DFT results

Pt2GeSi (space group P21/m), (010) surface, 7.3 Å film by DFT-LDA => density of states within about 0.2 eV of the Fermi level 0.407 states/eV per atom
AlAs, (001) thin film, about 8 Å thick, with boron in place of the outermost aluminum by DFT (PBEsol) => density of states within about 0.2 eV of the Fermi level 0.546 states/eV per atom